DFT results

Within r2SCAN, manganese-doped silicon (Fd-3m) with a substitutional dopant concentration of 7.7×10²⁰ cm⁻³ (1.56 at.%) (periodic impurity array (q = 0), undoped r2SCAN latt. params., site sym. -43m, w/o SOC) (remark: not checked against measurements; the valence band edge is ill-defined) is found to have an average minority-spin Mn d-level energy in the conduction band above the valence-band edge of 1.60 eV, an onset of the minority-spin Mn d-derived conduction-band states above the VBM of 0.86 eV, an upper edge of the minority-spin Mn d resonance in the conduction band relative to the VBM of 2.29 eV, an occupation of the minority-spin Mn d state in the CB of 0.0 % and a minority-spin Mn d conduction-band level weight on Mn of 48 %.